With ωB97X-D3(BJ), we obtain for gaseous Mo(OSi(OSiH3)3)ClF4 a μ of 3.52 D.

Calculations on an isolated pair of neutral P and Mo atoms (lowest electronic state found, positive if the Mo end is positive) with scalar-relativistic r²SCAN yield a dipole moment function μ(R) at R = 1.1 Å of 1.59 D, a dipole moment function μ(R) at R = 1.2 Å of 1.10 D, a dipole moment function μ(R) at R = 1.3 Å of -1.07 D, a dipole moment function μ(R) at R = 1.4 Å of -0.09 D, a dipole moment function μ(R) at R = 1.5 Å of 0.72 D and a dipole moment function μ(R) at R = 1.6 Å of 1.38 D.

Calculations on gaseous Al(N(CH3)2)2(acac) (acac: acetylacetonate) with PBE0-D3(BJ) yield a molecular dipole moment of 4.83 D, a HOMO energy (E$_{HOMO}$) of -5.34 eV, a calculated HOMO-LUMO gap of 3.42 eV, a ZPVE of 730.4 kJ/mol and a S⦵ at 298 K of 567 J/(mol K).

Calculations on gaseous Zn2C16H28O8, the dimer of Zn(C4H7O2)2 (C4H7O2 has SMILES CC(C)C(=O)[O-]) (from the crystal with space group P21, 4 formula units per primitive cell) with rev-vdW-DF2 yield a μ of 0.89 D.